Calculated properties

1. W2Pd2AgAu (space group Imma), external pressure of 4 GPa: DFT-r2SCAN longest distance from Au to its first shell of neighbours 2.936 Å, change in volume -1.951 %
2. cuprous cyanide (space group P6mm), +1.2% biaxial strain parallel to (11-20): DFT-r2SCAN lattice constant a 3.406 Å, lattice constant c 4.841 Å, density 3.083 g/cm³, mean distance to the nearest neighbour 1.389 Å, shortest distance from N to its first shell of neighbours 1.166 Å, longest distance from N to its first shell of neighbours 1.166 Å [experiment: unstrained CuCN (phase not stated): density 2.9 g/cm³ (298 K)]
3. Ca2MgGeN (space group P4/mmm): DFT-HSE06 (remark: without LO-TO splitting) highest zone-center phonon 647 cm-1
4. CoIrAl (space group F-43m): PET-OMat-S (machine-learned potential) (remark: without LO-TO splitting) highest zone-center phonon 298 cm-1
5. HgCdSeTe (space group Pmm2), Pmm2 order with 67% unlike pairs: DFT-PBEsol energy relative to the P-4m2 order 2.733 meV/atom
6. C2H6Cl2SO (space group P21), at 6 GPa: r2SCAN+D3(BJ) lowest optical phonon at the zone centre (negative if imaginary) 64.14 cm⁻¹
7. IrCo3Al4 (space group P4/mmm): vdW-DF3-opt1 volume 11.8 Å³/atom
8. BaLuTe2H (space group P4/mmm): DFT-r2SCAN elastic Debye temperature 220.5 K
9. InGa4PAs4 (space group R3m), external pressure of 2 GPa: DFT-HSE06 change in volume -2.638 %
10. SrCu2O3 (space group Cmmm), under uniaxial strain of +3% in the [001] direction, other dimensions fixed: DFT-PBEsol theoretical band gap 0.00 eV
11. Pt3Pd2In (space group Fddd), -2% biaxial strain parallel to (001): DFT-PBEsol (remark: doubtful) energy relative to the unstrained cell 11.75 meV/atom
12. D022 vanadium trialuminide (space group I4/mmm): DFT-PBEsol volume 14.4 Å³/atom
13. Fe2CoB2 (space group Immm), at 15 GPa: DFT (LDA) density of states within about 0.2 eV of the Fermi level 0.852 states/eV per atom, spin polarisation near the Fermi level -27.23 %, largest spin moment on one atom 1.348 μB
14. SnV2S5Te (space group P3m1), +0.5% biaxial strain in the (0001) plane: r2SCAN+D3(BJ) magnetic moment 0.22 μB/atom
15. Y3ScO6 (space group R-3), +1.5% uniaxial strain along [0001]: HSE06+BSE refractive index at 589 nm with excitons 2.059
16. Li8Ag (space group I4/mmm): DFT-PBEsol volume 18.1 Å³/atom
17. PbNiPt2O6 (space group Cmmm): DFT-r2SCAN volume 12.1 Å³/atom
18. Y2NiAl4Ge2 (space group I4/mmm): rSCAN (remark: doubtful) density of states within about 0.2 eV of the Fermi level 0.336 states/eV per atom
19. C2H3AuClN (space group P21/m): r2SCAN+D3(BJ) onset of strong absorption (10 per μm) 3.979 eV, reflectance at 589 nm 11.16 %, refractive index at 589 nm 2.003, extinction coefficient at 589 nm 0.000, refractive index at 193 nm 1.633, extinction coefficient at 193 nm 0.771
20. Ca4BiSe2Cl (space group I4/mmm): TPSS volume 28.3 Å³/atom
21. PbHgSTe (space group R3m), external pressure of 0.5 GPa: MACE-MPA-0 (machine-learned potential) volume 28.1 Å³/atom
22. Hg3Be5S7Se (space group P3m1): DFT-HSE06 lattice constant a 3.685 Å, lattice constant c 25.21 Å, density 5.321 g/cm³, mean distance to the nearest neighbour 2.200 Å, shortest distance from Hg to its first shell of neighbours 2.449 Å, longest distance from Hg to its first shell of neighbours 2.515 Å
23. Mg4CuPdGe2 (space group P-6m2), under uniaxial strain of +2% in the [1-100] direction, other dimensions fixed: DFT-r2SCAN mean distance to the nearest neighbour 2.694 Å, shortest distance from Pd to its first shell of neighbours 2.522 Å, longest distance from Pd to its first shell of neighbours 2.536 Å
24. Bi2CN2O2 (space group P-3m1): DFT-HSE06 theoretical smallest direct gap 3.354 eV